{"formula": "Ni2Si0.5Ge0.5O4", "sg": "Fd-3m", "case": "random alloy", "xc": "r2SCAN+U", "V/N [A^3/atom]": 10}
{"formula": "C", "sg": "Fd-3m", "case": "Ge on C's site next to interstitial C", "xc": "DFT-HSE06", "remark": "Ge_C–C_i(-2) may not be converged", "transition level ε(-/2-) measured from the VBM [eV]": 5.20, "transition level ε(-/2-) measured down from the CBM [eV]": 0.11}
{"formula": "2H-CuYO2", "sg": "P63/mmc, hexagonal", "case": "zirconium dopant on an yttrium site", "xc": "r2SCAN with HSE06 band edges", "emission linewidth at 300 K for hole capture by the -1 charge state [eV]": 0.53}
{"formula": "HfSrSi3O9", "sg": "P-6c2, hexagonal", "case": "gadolinium dopant on a strontium site", "xc": "r2SCAN with HSE06 band edges", "non-4f unpaired-electron count for net charge +1": 0.00, "non-4f unpaired-electron count for net charge 0": 1}
{"formula": "olivine-type Mg2SiS4", "case": "nickel dopant on a magnesium site, on the 4a site, fractional coordinates 0, 0, 0", "xc": "r2SCAN with HSE06 band edges", "transition level ε(-/2-) measured from the VBM [eV]": 3.76, "transition level ε(-/2-) measured down from the CBM [eV]": 0.27}
{"formula": "Cs2Rb3Br5", "sg": "C2/m", "case": "Ba on Cs's site", "xc": "DD-RSH-CAM", "transition level ε(+/0) measured from the VBM [eV]": 7.20, "transition level ε(+/0) measured down from the CBM [eV]": 0.21}
{"formula": "GeSi15", "sg": "P-1", "case": "(21-1) surface, ending in GeSi15 over GeSi15", "xc": "DFT-r2SCAN", "E_vac − E_F [eV]": 4.8}
{"formula": "ordered Cd0.875Zn0.125Te", "sg": "F-43m, cubic", "case": "tellurium-on-cadmium antisite defect, on the 4a site, fractional coordinates 0, 0, 0", "xc": "r2SCAN+rVV10 with HSE06 band edges", "remark": "further charges may be stable", "transition level ε(2+/+) measured from the VBM [eV]": 0.15, "transition level ε(2+/+) measured down from the CBM [eV]": 1.45, "transition level ε(+/0) measured from the VBM [eV]": 0.57, "transition level ε(+/0) measured down from the CBM [eV]": 1.04}